Computed values

amorphous Al2O3 with one added Ni atom (Fermi level in the centre of the gap) was studied in r2SCAN (remark: not checked against measurements; a learned potential made the glass), where its energetically favoured charge state equals 1 e.
amorphous Al2O3 with one added Ir atom (Fermi level in the centre of the gap) was studied in r²SCAN+rVV10 on r²SCAN geometries (remark: not checked against measurements; a learned potential made the glass), where its energetically favoured charge state equals 1 e.
an extra Zn atom in organosilicate glass (SiCOH) with one methyl group to three Si (Fermi level in the centre of the gap) was studied in DD-PBE0 on r²SCAN geometries (remark: not checked against measurements; the glass is a bond-switching model; no lower charge was tried), where its energetically favoured charge state equals 0.00 e.
an extra Li atom in organosilicate glass (SiCOH) with one methyl group to each Si (Fermi level at mid-gap) was studied in r²SCAN+rVV10 on r²SCAN geometries (remark: not checked against measurements; the glass is a bond-switching model), where its energetically favoured charge state equals 1 e.
Within r²SCAN+rVV10 on r²SCAN geometries, an interstitial Mo atom in fluorinated silicate glass (SiOF) containing 7% F (Fermi level in the centre of the gap) (remark: not checked against measurements; the glass is a bond-switching model) is found to have an energetically favoured charge state of 1 e.
an extra Ba atom in amorphous Si3N4 (Fermi level at mid-gap) was studied in r²SCAN+rVV10 on r²SCAN geometries (remark: not checked against measurements; a learned potential made the glass; no lower charge was tried; the guest binds to a flaw of the glass in some cells), where its energetically favoured charge state equals 0.00 e.
Within HSE06 on r²SCAN geometries, Al on Si's site at the C core of the basal 90° Shockley partial in SiC in P63mc (4H polytype, Burgers vector 1/3⟨1-100⟩, line along ⟨11-20⟩, glide plane (0001), core structure: glide set, with the double-period reconstruction, one defect per 12.3 Å of line) (remark: not checked against measurements) is found to have a stable q (core site, EF − EV = Eg/2) of -1 e and an equilibrium charge state q in the bulk for EF = E_VBM + Eg/2 of -1 e.
Within DD-PBE0 on r²SCAN geometries, amorphous Na2Si2O5 with one added Na atom (Fermi level in the centre of the gap) (remark: not checked against measurements; a learned potential made the glass) is found to have an energetically favoured charge state of 1 e.
amorphous ZrSiO4 with one added K atom (Fermi level in the centre of the gap) was studied in r²SCAN+rVV10 on r²SCAN geometries (remark: not checked against measurements; a learned potential made the glass), where its energetically favoured charge state equals 1 e.
Mg on Al's site at the threading edge (a-type) dislocation in hexagonal Al1 N1 in P6_3mc (Burgers vector 1/3⟨11-20⟩, line along [0001], glide plane (1-100), core structure: 4 ring, one defect per 10.0 Å of line) was studied in HSE06 on r²SCAN geometries (remark: not checked against measurements), where its stable q (core site, EF − EV = Eg/2) equals -1 e, its equilibrium charge state q in the bulk for EF = E_VBM + Eg/2 equals -1 e, its charge transition level ε(0/-1) at the dislocation core, relative to the bulk VBM equals 1.30 eV and its (0/-1) transition level above the bulk valence band maximum for the defect in bulk material equals 0.65 eV.
Within HSE06 on r²SCAN geometries, an extra Cu atom in hydrogenated amorphous silicon carbonitride (SiCN:H) with 21% H (Fermi level at mid-gap) (remark: not checked against measurements; the glass is a bond-switching model; charge or spin leaves the guest in some cells; the guest binds to a flaw of the glass in some cells) is found to have an energetically favoured charge state of 0.00 e.
Within DD-PBE0 on r²SCAN geometries, an additional Na atom in carbon-doped oxide (SiCOH) with one methyl per Si atom (Fermi level in the centre of the gap) (remark: not checked against measurements; the glass is a bond-switching model) is found to have an energetically favoured charge state of 1 e.
Within HSE06 on r²SCAN geometries, C on As's site at the As core of the Lomer edge dislocation in cubic As1 Ga1 in F-43m (Burgers vector 1/2⟨110⟩, line along ⟨110⟩, glide plane (001), core structure: 5/7 ring, one defect per 16.0 Å of line) (remark: not checked against measurements; the crystal between the cell's cores is strongly sheared) is found to have a ground-state charge of the core-segregated defect, Fermi level 47% of the gap above the valence band edge of -1 e and an equilibrium charge state q in the bulk for EF = E_VBM + 47% of Eg of -1 e.
an isolated Li atom dissolved in compacted a-SiO2 (Fermi level in the centre of the gap) was studied in PBEsol on r²SCAN geometries (remark: not checked against measurements; the glass is a bond-switching model), where its energetically favoured charge state equals 1 e.
amorphous Al2SiO5 with one added Na atom (Fermi level in the centre of the gap) was studied in r2SCAN (remark: not checked against measurements; a learned potential made the glass), where its energetically favoured charge state equals 1 e.
an extra Mo atom in amorphous Nb2O5 (Fermi level at mid-gap) was studied in DD-PBE0 on r²SCAN geometries (remark: not checked against measurements; a learned potential made the glass), where its energetically favoured charge state equals 6 e.
Within r2SCAN, an extra Pb atom in amorphous Al2O3 (Fermi level at mid-gap) (remark: not checked against measurements; a learned potential made the glass) is found to have an energetically favoured charge state of 2 e.
Within HSE06 on r²SCAN geometries, C on Si's site at the 90° Shockley partial in cubic Si in Fd-3m (Burgers vector 1/6⟨112⟩, line along ⟨110⟩, glide plane (111), core structure: glide set, with the single-period reconstruction, one defect per 15.4 Å of line) (remark: not checked against measurements) is found to have a stable q (core site, EF − EV = Eg/2) of 0.00 e and an equilibrium charge state q in the bulk for EF = E_VBM + Eg/2 of 0.00 e.
amorphous MgAl2O4 with one added Li atom (Fermi level in the centre of the gap) was studied in PBEsol on r²SCAN geometries (remark: not checked against measurements; a learned potential made the glass), where its energetically favoured charge state equals 1 e.
In on P's site at the P core of the perfect 60° dislocation in InP in F-43m (Burgers vector 1/2⟨110⟩, line along ⟨110⟩, glide plane (111), core structure: glide set, with a 5/7 ring and a single period, one defect per 16.7 Å of line) was studied in HSE06 on r²SCAN geometries (remark: not checked against measurements), where its ground-state charge of the core-segregated defect, Fermi level 63% of the gap above the valence band edge equals 2 e, its equilibrium charge state q in the bulk for EF = E_VBM + 63% of Eg equals 0.00 e, its (+2/+1) transition level above the bulk valence band maximum for the defect in bulk material equals 0.18 eV, its (+1/0) transition level above the bulk valence band maximum for the defect in bulk material equals 0.73 eV, its (0/-1) transition level above the bulk valence band maximum for the defect in bulk material equals 0.97 eV and its (-1/-2) transition level above the bulk valence band maximum for the defect in bulk material equals 1.29 eV.
Within r²SCAN+rVV10 on r²SCAN geometries, an extra Cu atom in porous organosilicate dielectric (SiCOH) with 2 CH3 : 3 Si (Fermi level in the centre of the gap) (remark: not checked against measurements; the glass is a bond-switching model) is found to have an energetically favoured charge state of 1 e.
a-SiOₓ with x = 1.5 and one extra Ru atom (Fermi level in the centre of the gap) was studied in r2SCAN (remark: not checked against measurements; the glass is a bond-switching model), where its energetically favoured charge state equals 0.00 e.
Within DD-PBE0 on r²SCAN geometries, amorphous InGaZnO4 with one added Cu atom (Fermi level in the centre of the gap) (remark: not checked against measurements; a learned potential made the glass) is found to have an energetically favoured charge state of 2 e.
amorphous LaAlO3 with one added Na atom (Fermi level in the centre of the gap) was studied in r²SCAN+rVV10 on r²SCAN geometries (remark: not checked against measurements; a learned potential made the glass), where its energetically favoured charge state equals 1 e.